Formula  Case  Functional  Remark  Result
freestanding (101)-oriented rutile GeO2 (P42/mnm) film 6 cation layers thick  2×1 cell, with 5 HF taken up on each face per 46 Å² cell  r²SCAN+rVV10  not checked against measurements; some molecules are loosely bound and turn easily; sensitive to the arrangement of H  mean bond length of F bound to 1 cation (at the face with the lower vacuum level) 1.76 Å; mean Bader charge of F bound to 1 cation (at the face with the lower vacuum level) -0.73 e; mean bond length of F bound to 2 cations (at the face with the lower vacuum level) 1.92 Å; mean Bader charge of F bound to 2 cations (at the face with the lower vacuum level) -0.74 e; mean bond length of O bound to 3 cations (at the face with the lower vacuum level) 1.88 Å; mean Bader charge of O bound to 3 cations (at the face with the lower vacuum level) -1.30 e
freestanding (100)-oriented rutile SnO2 (P42/mnm) film 6 cation layers thick  2×1 cell, with 2 × (O replaced by 2 F) on each face per 30 Å² cell  r²SCAN+rVV10  not checked against measurements  mean bond length of F bound to 1 cation (at the surface) 1.89 Å; mean Bader charge of F bound to 1 cation (at the surface) -0.68 e; mean bond length of F bound to 2 cations (at the surface) 2.07 Å; mean Bader charge of F bound to 2 cations (at the surface) -0.72 e; mean bond length of O bound to 3 cations (at the surface) 2.05 Å; mean Bader charge of O bound to 3 cations (at the surface) -1.30 e